* Nb6PtCu (Pm-3), (100) surface, slab: large: r²SCAN r²SCAN adsorption energy of H -0.95 eV
* CeCu2Ge2 (I4/mmm, #139), (103) surface: r²SCAN r²SCAN adsorption energy of H -0.051 eV
* Mn6Ni16As7 (Fm-3m), (111) surface: r²SCAN r²SCAN adsorption energy of H -0.829 eV, r2SCAN Ead(CO) -1.44 eV, r2SCAN adsorption energy of H relative to that of CO 0.61 eV
* Ru5PtGa6 (Immm): r²SCAN r²SCAN adsorption energy of H -0.53 eV
* beta-Ni2P2Th, (112) surface, slab: large: r²SCAN r²SCAN adsorption energy of H -0.493 eV
* ZrNb2C2 (P-3m1), (0001) surface: r²SCAN r²SCAN adsorption energy of H -1.25 eV, r2SCAN Ead(OH) -2.089 eV, r2SCAN adsorption energy of H relative to that of OH 0.84 eV
* STa2 (Pbcm, #57), (001) surface: r²SCAN r²SCAN adsorption energy of H -1.05 eV
* N2Y3 (R-3m, #166), (0001) surface: r²SCAN r²SCAN adsorption energy of H -1.43 eV, r²SCAN adsorption energy of N -2.15 eV, E_ads(H) − E_ads(N) (r2SCAN) 0.716 eV
* NTa3Zn2 (P4132, #213), (110) surface: r²SCAN r²SCAN adsorption energy of H -1.45 eV
* BiCu3Ni4O12 (Im-3, #204), (100) surface, slab: large: r²SCAN r²SCAN adsorption energy of H -2.36 eV
* FeCo4Ni7 (P-1), (001) surface: r²SCAN r²SCAN adsorption energy of H -0.58 eV, r²SCAN adsorption energy of O -0.23 eV, E_ads(H) − E_ads(O) (r2SCAN) -0.35 eV
* Ru4SiV3 (R-3m, #166), (11-20) surface: r²SCAN r²SCAN adsorption energy of H -0.94 eV, r2SCAN Ead(CO) -2.466 eV, r2SCAN adsorption energy of H relative to that of CO 1.53 eV
* Fe3AlSi2 (P-3m1), slab: large: r²SCAN r²SCAN adsorption energy of H -0.747 eV, r2SCAN Ead(CO) -2.40 eV, r2SCAN adsorption energy of H relative to that of CO 1.65 eV
* Au2CdTh2 (P4/mbm, #127), (201) surface, slab: large: r²SCAN r²SCAN adsorption energy of H -0.81 eV, r2SCAN Ead(CO) -2.03 eV, r2SCAN adsorption energy of H relative to that of CO 1.22 eV
* TiNiRh2 (P4/mmm), (111) surface: r²SCAN r²SCAN adsorption energy of H -0.939 eV
* N4Ta2Y (Pnma, #62), slab: large: r²SCAN (remark: −0.45 eV on another face) r²SCAN adsorption energy of H -1.32 eV